Computed values

[GGA-PBE] Al₂Ga₃Sb₅ (R3m), (112̄0) face, 8.7 Å thick (remark: doubtful: it includes the strain energy of another functional's geometry): surface energy = 0.45 J/m^2
[GGA-PBEsol] Al₅Cu₄Fe (C2/m), (010) face, 4.0 Å thick: surface energy = 1.58 J/m^2